Computed values

(101)-oriented alpha-cristobalite SiO₂ with a silanol number of 4.9 OH/nm2 (all single silanols), reaction O-AlMe2* + iPrOH → O-AlMe(OiPr)* + CH4 (co-reactant's ligand exchange; following O-H* + AlMe3 → O-AlMe2* + CH4; the grafted Al is bonded to one O and one OH of the surface), slab area 1.63 nm² per cell
functional: r²SCAN+rVV10
length of the new Al-O bond in the product: 1.73 Å
length of the new H-O bond in the product: 0.97 Å